compound & space group & system & method & remark & result \\
\hline
NaLaZr2O6 & Pmc21, no. 26 & - & DFT (r2SCAN) & - & magnetic moment per atom 0.00 μB per atom \\
Li2NiSn & F-43m & - & DFT (r2SCAN) & - & total solar absorptance of a smooth, flat surface 33 %; Q_LSP (−ε′/ε″) at 633 nm 1.04; R at 633 nm 63 %; light transmittance τv of a layer of thickness 10 nm under daylight illumination 51 %; difference in %R between polarizations (λ = 633 nm) 0 points; average interband ε2 from 800 to 2500 nm 11.5 \\
(H3O)MgF3 & R3 & - & DFT-PBEsol & - & ρ 2.59 g/cm³ \\
MgPd2Sn2 & P3m1 & - & DFT (r2SCAN) & - & magnetic moment per atom 0.00 μB per atom \\
NaCaYF6 & P3 & temperature: 300 & Boltzmann equation in r²SCAN & - & directionally averaged lattice thermal conductivity κL at 300 K from the r2SCAN phonon BTE 3.51 W/m-K \\
CaSnN2 & R-3m & - & DFT (r2SCAN) & - & r2SCAN high-frequency relative permittivity 6.68 \\
K3Ni2P2 & C2/m, no. 12 & - & DFT-PBEsol & - & V/N 23.3 A^3/atom \\
Ca2Rh3Ir & R-3m, no. 166 & - & r²SCAN+rVV10 & - & ρ 9.22 g/cm³; energy relative to the most stable decomposition products 9 meV atom⁻¹; E_coh 5.36 eV per atom; density of states at the Fermi level 0.78 per eV per atom \\
Li4(CN2)F2 & R-3m, no. 166 & - & hybrid DFT (HSE06) & - & low-frequency dielectric constant 6.6 \\
BiF4 & I4/mmm, no. 139 & - & r²SCAN+rVV10, for the best-conducting or the mean polarisation & - & threshold energy for interband transitions to give ε″ = 1 (most conductive or averaged polarisation) 3.47 eV; lowest plasmon energy ħω_p (highest-conductivity or averaged polarization) 2.03 eV \\
Ga4GeS4 & I-4, no. 82 & - & DFT (r2SCAN) & - & highest hole effective mass in any crystal direction 1.42 m0; m*_DOS,h 5.34 m0; splitting between the top two valence bands at the VBM 0.31 eV; minimum VB1–VB2 splitting over states near the VBM 0.00 eV \\
LaRuSi2 & Cmcm, no. 63 & - & DFT (r2SCAN) & - & formation enthalpy -0.75 eV per atom \\
antiperovskite La3AlN & Pm-3m, no. 221 & - & r²SCAN+rVV10 & - & magnetic moment per atom 0.00 μB per atom \\
K2LiPb6 & P-3m1, no. 164 & - & DFT (r2SCAN) & - & V/N 32.6 A^3/atom \\
TlNbO3 & R-3 & - & r²SCAN+U+rVV10 & - & ρ 6.73 g/cm³; energy relative to the most stable decomposition products 22 meV atom⁻¹ \\
SrCd7P & I4mm, no. 107 & - & DFT (r2SCAN) & - & magnetic moment per atom 0.00 μB per atom \\
KCdScTe3 & Cmcm & - & DFT (r2SCAN) & - & formation enthalpy -1.14 eV per atom \\
delafossite silver nickelate & R-3m, no. 166 & - & DFT-PBE & - & computed bandgap energy 0.00 eV \\
RbSn2F3 & P-3m1 & - & r²SCAN+rVV10 & - & V/N 20.2 A^3/atom \\
Zn2Mo3O8 & P213, no. 198 & - & an independent-particle absorption spectrum (r²SCAN, shifted to HSE06's gap) & - & Δn at 589 nm 0.000; refractive index n (λ = 589 nm) 3.11; computed optical absorption edge minus bandgap 0.06 eV \\
Y2PdTe6 & C2/m, no. 12 & - & r²SCAN+rVV10 & - & maximum plasma energy ħω_p 1.93 eV; ωp,max/ωp,mid 1.3 \\
erbium monosilicide & Cmcm, no. 63 & - & DFT (r2SCAN) & 4f moments left out & magnetic moment per atom 0.00 μB per atom \\
In2SeS & P4/nmm, no. 129 & - & hybrid DFT (HSE06) & - & computed bandgap energy 0.34 eV \\
La2ZnSnO6 & P21/c & - & r²SCAN, without spin-orbit coupling & - & effective mass of electrons 0.53 m0 \\
K2Ag3BH4 & P-3, no. 147 & - & r²SCAN+rVV10 & - & magnetic moment per atom 0.00 μB per atom \\
ZnCoRhO4 & Imma & temperature: 300 & Boltzmann equation in PET-MAD, on a structure that the potential relaxed and DFT didn't & - & mean phonon thermal conductivity κph at 300 K from the Peierls-Boltzmann equation with a learned interatomic potential 43.59 W/m-K; κL along the highest-κL direction (BTE, MLIP, 300 K) 45.92 W/m-K; lattice thermal conductivity along the least conductive direction at 300 K (BTE, machine-learned potential) 41.95 W/m-K; κL anisotropy (max/min) at 300 K from the phonon BTE with an ML potential 1.09; directionally averaged lattice thermal conductivity κL of the isotopically pure crystal at 300 K from the phonon BTE with an ML potential 44.93 W/m-K; average phonon linewidth-to-frequency ratio at 300 K from the Boltzmann transport equation with a machine-learned interatomic potential 0.4 % \\
Cd5Zr2S4Cl10 & P2, no. 3 & - & r²SCAN+rVV10 & - & ρ 3.70 g/cm³; energy relative to the most stable decomposition products 25 meV atom⁻¹; E_coh 3.61 eV per atom \\
RbK3Nb3SbO12 & Cm, no. 8 & - & DFT (r2SCAN) & - & V/N 12.8 A^3/atom \\
Cs2AgAuCl6 & I4/mmm & - & hybrid DFT (HSE06) & - & computed bandgap energy 1.03 eV \\
ThRhIn5 & P4/mmm, no. 123 & - & DFT (r2SCAN) & - & formation enthalpy -0.50 eV per atom \\
CaMg5TlF & P4/nmm, no. 129 & - & r²SCAN+rVV10 & - & V/N 21.6 A^3/atom \\
BaSiTeO6 & P312, no. 149 & - & DFT (r2SCAN) & - & V/N 14.0 A^3/atom \\